At the r2SCAN+U level, a (211)-oriented surface of Ni₂O₇Y₂ (space group Fd3̄m) (NM calculation) (remark: may be polar) shows a surface energy per unit area of 1.89 J/m^2.
At the GW (G0W0@r2SCAN) level, IO₄Sr₂V (space group Pbcm) (start: r²SCAN) shows a calculated electronic band gap of 5.53 eV.
At the DFT (r2SCAN) level, the (010) surface of PtIn14Ge6S28 (space group P-1) shows a surface energy per unit area of 0.23 J/m^2.
At the DFT (r2SCAN) level, a (201)-oriented surface of Hf₈N₅ (space group P4̄m2) shows a surface energy per unit area of 2.20 J/m^2.